Calculated properties

compound; space group; case; expt.; method; remark; formation energy [eV per atom]
HfZrVN₃; P-3m1; -; -; MACE-MPA-0 (machine-learned potential); -; -1.50
auricupride (AuCu₃); -; -; formation enthalpy -26.8 kJ/mol (L12); PET-OMAD-S (machine-learned potential); -; -0.05
ZrHfSiN; R3m; -; -; DFT-PBEsol; -; -1.20
CsRbHfI6; F-43m; -; -; DFT-PBEsol; -; -1.45
NbSiC₂; P3m1; -; -; LAK; doubtful: it includes the strain energy of another functional's geometry; -0.04
Cu₂ZnSiO₄; P-3m1; -; -; SevenNet-l3i5 (machine-learned potential); -; -1.04
In₂GaAl₃N₆; P31m; P31m-type order, 33% pairs of dissimilar atoms; -; PET-MAD-S 1.6+D3(BJ) (machine-learned potential); -; -0.93
HfNb₃Se₅O₃; Pmm2; -; -; DFT-PBE; doubtful: it includes the strain energy of another functional's geometry; -1.44
InGaBi₂; R-3m; -; -; DFT-r2SCAN; -; 0.10
MgZnI₄; I4₁/amd; -; -; DFT-PBE; -; -0.39
Pb₅Zn₃S₇Se; P3m1; -; -; DFT-PBE; -; -0.48
TaNiGeSi; Pm; -; -; DFT-PBEsol; -; -0.32
GeGa₂Te₄; R-3m; -; -; DFT-PBE; doubtful: it includes the strain energy of another functional's geometry; -0.16
ZrSi₃C₂Ge₂; P3m1; -; -; DFT (LDA); -; 0.21
HfMoP; P-62m; -; -; DFT-PBE; doubtful: it includes the strain energy of another functional's geometry; -0.96
CoFeNi₆; Fm-3m; -; -; PET-OMat-S (machine-learned potential); -; -0.03
La₄Fe₃Si₅; Amm2; -; -; DFT-PBE; -; -0.47
PbSi₄C₄Sn; R3m; -; -; rev-vdW-DF2; -; -0.07
Ag₅LiF₆; P-3m1; -; -; DFT-r2SCAN; doubtful: it includes the strain energy of another functional's geometry; -1.48
Cu2ZnSnS3Se; P1; P1 order with 42% unlike pairs; -; SevenNet-l3i5+D3(BJ) (machine-learned potential); -; -0.48
Ta2NbN3; P3; -; -; DFT-PBEsol; -; -1.37
Na₂InPb; F-43m; -; -; DFT-r2SCAN; -; -0.19
ZnBeSeTe; P3m1; -; -; PW91; doubtful: it includes the strain energy of another functional's geometry; -0.57
VTi₃Si₂Ge₂; Pmmm; -; -; DFT-PBE; -; -0.40
In₄PAs₃; Amm2; -; -; PBEsol+D3(BJ); -; -0.13
zinc germanium nitride (ZnGeN₂); P-6m2; -; -; optB88-vdW; -; 0.59
BaAg₄La; F-43m; -; -; PET-MAD-S 1.6 (machine-learned potential); -; -0.15
SrSnO₂; Cmc2₁; -; -; DFT-PBE; doubtful: it includes the strain energy of another functional's geometry; -1.89
ZrNbSe₂Te₂; P2/m; -; -; r2SCAN+SOC; doubtful: it includes the strain energy of another functional's geometry; -0.94
TaNb₃As₂P₂; Cm; -; -; DFT (LDA); doubtful: it includes the strain energy of another functional's geometry; -0.89
La₃TiAl₂O₉; P4/mmm; -; -; DFT-PBEsol; -; -3.39
Al₅PAs₄; Cm; -; -; DFT-r2SCAN; -; -0.65